DFT results

Calculations on tetragonal CaMgSe₂ (P4/mmm) with r²SCAN+SOC yield a valence-band ΔSO of 0.40 eV, a magnitude of the valence-band spin splitting of 0.00 meV, a spin-splitting coefficient αVB of 0.00 eV Å, a spin splitting ΔCB of 0.00 meV and a conduction-band spin-splitting coefficient α of 0.00 eV Å.

With r²SCAN+SOC, we obtain for Ag4IBr2Cl (I-42m) a valence-band ΔSO of 0.21 eV, a magnitude of the valence-band spin splitting of 0.00 meV, a spin-splitting coefficient αVB of 0.09 eV Å and a spin splitting ΔCB of 0.00 meV.

With r²SCAN+SOC, we obtain for cubic BaMgO₆SrTe (F4̄3m) a valence-band ΔSO of 0.018 eV, a magnitude of the valence-band spin splitting of 0.00 meV and a spin splitting ΔCB of 0.00 meV.

Calculations on orthorhombic As₃Cd₃CsMg (Pmm2) with r²SCAN+SOC yield a valence-band ΔSO of 0.27 eV, a magnitude of the valence-band spin splitting of 9 meV, a spin-splitting coefficient αVB of 0.21 eV Å, a spin splitting ΔCB of 0.00 meV and a conduction-band spin-splitting coefficient α of 0.06 eV Å.

Calculations on half-Heusler BiPdSc (F4̄3m) with r²SCAN+SOC yield a valence-band ΔSO of 0.50 eV, a magnitude of the valence-band spin splitting of 0.00 meV, a spin splitting ΔCB of 37 meV and a conduction-band spin-splitting coefficient α of 0.44 eV Å.

With r²SCAN+SOC, we obtain for AgInTeS (I212121) a valence-band ΔSO of 0.37 eV, a magnitude of the valence-band spin splitting of 0.00 meV, a spin-splitting coefficient αVB of 0.17 eV Å, a spin splitting ΔCB of 0.00 meV and a conduction-band spin-splitting coefficient α of 0.07 eV Å.

Calculations on cubic CeCs₂Se₆U (Fm3̄m) with r²SCAN+SOC yield a valence-band ΔSO of 0.21 eV, a magnitude of the valence-band spin splitting of 0.00 meV, a spin-splitting coefficient αVB of 0.00 eV Å, a spin splitting ΔCB of 0.00 meV and a conduction-band spin-splitting coefficient α of 0.00 eV Å.

With r²SCAN+SOC, we obtain for cubic AgCaSb (F4̄3m) a valence-band ΔSO of 0.57 eV, a magnitude of the valence-band spin splitting of 0.00 meV, a spin splitting ΔCB of 7 meV and a conduction-band spin-splitting coefficient α of 0.24 eV Å.

With r²SCAN+SOC, we obtain for cubic Ag₂MoO₄ (Fd3̄m) a valence-band ΔSO of 0.081 eV, a magnitude of the valence-band spin splitting of 0.00 meV, a spin-splitting coefficient αVB of 0.00 eV Å, a spin splitting ΔCB of 0.00 meV and a conduction-band spin-splitting coefficient α of 0.00 eV Å.

Calculations on BeO (F-43m) with r²SCAN+SOC yield a valence-band ΔSO of 0.037 eV, a magnitude of the valence-band spin splitting of 0.00 meV and a spin splitting ΔCB of 0.00 meV.

Calculations on 1T-S₂Ti with r²SCAN+SOC yield a valence-band ΔSO of 0.11 eV, a magnitude of the valence-band spin splitting of 0.00 meV, a spin-splitting coefficient αVB of 0.00 eV Å, a spin splitting ΔCB of 0.00 meV and a conduction-band spin-splitting coefficient α of 0.00 eV Å.

With r²SCAN+SOC, we obtain for CsNaCdSe2 (I-4m2) a valence-band ΔSO of 0.36 eV, a magnitude of the valence-band spin splitting of 0.00 meV, a spin splitting ΔCB of 0.00 meV and a conduction-band spin-splitting coefficient α of 0.07 eV Å.

Calculations on trigonal GaHNaP (P3m1) with r²SCAN+SOC yield a valence-band ΔSO of 0.085 eV, a magnitude of the valence-band spin splitting of 0.00 meV and a spin splitting ΔCB of 3 meV.

With r²SCAN+SOC, we obtain for CsRb2AcF6 (C2/m) a valence-band ΔSO of 0.58 eV, a magnitude of the valence-band spin splitting of 0.00 meV, a spin-splitting coefficient αVB of 0.00 eV Å, a spin splitting ΔCB of 0.00 meV and a conduction-band spin-splitting coefficient α of 0.00 eV Å.

With r²SCAN+SOC, we obtain for MgZnSe2 (I-42d) a valence-band ΔSO of 0.37 eV, a magnitude of the valence-band spin splitting of 0.00 meV and a spin splitting ΔCB of 0.00 meV.

Calculations on rhombohedral As₃LaZn₃ (R3̄) with r²SCAN+SOC yield a valence-band ΔSO of 0.25 eV, a magnitude of the valence-band spin splitting of 0.00 meV, a spin-splitting coefficient αVB of 0.00 eV Å, a spin splitting ΔCB of 0.00 meV and a conduction-band spin-splitting coefficient α of 0.00 eV Å.

With r²SCAN+SOC, we obtain for rhombohedral Te₃Y₂ (R3̄) a valence-band ΔSO of 0.91 eV, a magnitude of the valence-band spin splitting of 0.00 meV, a spin-splitting coefficient αVB of 0.00 eV Å, a spin splitting ΔCB of 0.00 meV and a conduction-band spin-splitting coefficient α of 0.00 eV Å.

With r²SCAN+SOC, we obtain for orthorhombic CuLuSSe₂Sr (Cmcm) a valence-band ΔSO of 0.12 eV, a magnitude of the valence-band spin splitting of 0.00 meV, a spin-splitting coefficient αVB of 0.00 eV Å, a spin splitting ΔCB of 0.00 meV and a conduction-band spin-splitting coefficient α of 0.00 eV Å.

Calculations on monoclinic Ag₂Br₃Li (Cc) with r²SCAN+SOC yield a valence-band ΔSO of 0.14 eV, a magnitude of the valence-band spin splitting of 15 meV, a spin-splitting coefficient αVB of 0.20 eV Å and a spin splitting ΔCB of 0.00 meV.

Calculations on tetragonal Ag₂I₄LiNa (I4̄) with r²SCAN+SOC yield a valence-band ΔSO of 0.62 eV, a magnitude of the valence-band spin splitting of 0.00 meV and a spin splitting ΔCB of 0.00 meV.

With r²SCAN+SOC, we obtain for wurtzite CdSe a valence-band ΔSO of 0.35 eV, a magnitude of the valence-band spin splitting of 0.00 meV, a spin splitting ΔCB of 0.00 meV and a conduction-band spin-splitting coefficient α of 0.06 eV Å.

With r²SCAN+SOC, we obtain for ZnSnSbP (Cc) a valence-band ΔSO of 0.37 eV, a magnitude of the valence-band spin splitting of 41 meV, a spin-splitting coefficient αVB of 1.1 eV Å, a spin splitting ΔCB of 19 meV and a conduction-band spin-splitting coefficient α of 1.2 eV Å.

Calculations on cubic Ne (Fm3̄m) with r²SCAN+SOC yield a valence-band ΔSO of 0.11 eV, a magnitude of the valence-band spin splitting of 0.00 meV, a spin-splitting coefficient αVB of 0.00 eV Å, a spin splitting ΔCB of 0.00 meV and a conduction-band spin-splitting coefficient α of 0.00 eV Å.

Calculations on cubic FeSeSn₃ (Pm3̄m) with r²SCAN+SOC yield a valence-band ΔSO of 0.15 eV, a magnitude of the valence-band spin splitting of 0.00 meV, a spin-splitting coefficient αVB of 0.00 eV Å, a spin splitting ΔCB of 0.00 meV and a conduction-band spin-splitting coefficient α of 0.00 eV Å.